| crystal | space group | case | theory | result |
|---|---|---|---|---|
| orthorhombic Sc2SbS | Pnma | - | r2SCAN | bulk modulus 83 GPa |
| tetragonal praseodymium nickel antimonide (PrNiSb2) | P4/nmm | (101) facet | RPBE | adsorption energy of O by RPBE -0.79 eV |
| triclinic As9S7 | P1 | - | HSE06 | computed least direct gap 2.44 eV |
| orthorhombic hafnium titanium nitride (Hf5Ti2N8) | Immm | - | r2SCAN | energy of formation -1.88 eV per atom |
| orthorhombic MnFe2Sn3 intermetallic | Cmmm | - | r2SCAN | volume 18.7 Å³ per atom |
| Ba2PdGe | P21/m | - | PBEsol | bulk modulus 35 GPa |
| VRu3Ir2 | P1 | (110) surface | r2SCAN | surface energy 3.01 J/m² |
| monoclinic magnesium zinc gallium sulfide (MgZnGa2S5) | Pm | - | HSE06 | volume 22.0 Å³ per atom |
| MgSi7P2 | I-4m2 | - | r2SCAN | net moment 0.00 μB per atom |
| CaNi5 | P6/mmm | (10-10) surface, slab: large | r2SCAN | adsorption energy of H by r2SCAN -0.89 eV; adsorption energy of S by r2SCAN -3.18 eV; adsorption energy of H less that of S by r2SCAN 2.29 eV |
| hexagonal BaO (barium oxide) | P6_3/mmc | put: acceptor, on: cation, density: 19, kelvin: 700, level: hse06-edges | py-sc-fermi, on r2SCAN's energies with HSE06's band edges | log10 of the free holes per cm³ at 700 K 16.0; Fermi level at 700 K, above the valence-band top 0.67 eV |
| LaOs4B4 | P42/n | - | r2SCAN | density 13.46 g/cm³; energy above competing phases -32 meV/atom; cohesive energy 7.19 eV/atom; states at Fermi level 0.69 per eV per atom |
| orthorhombic Zn2GaO2(BO3) | Pbam | - | r2SCAN | computed band gap 3.18 eV |
| tetragonal LuMg2Rh2 intermetallic | I4/mmm | - | r2SCAN | density 8.16 g/cm³; energy above competing phases 6 meV/atom; cohesive energy 4.39 eV/atom; states at Fermi level 0.36 per eV per atom |
| monoclinic tantalum oxide (Ta4O9) | C2/c | - | a learned potential, on a structure that the potential relaxed and DFT didn't | volume by a learned potential, on a structure that it relaxed and DFT didn't 11.77 Å³ per atom; formation energy by a learned potential, on a structure that it relaxed and DFT didn't -2.975 eV per atom; energy above rivals by a learned potential, on a structure that it relaxed and DFT didn't 22 meV per atom |
| Lu3V7WSiO24 | P1 | - | HSE06 | energy of formation -2.75 eV per atom |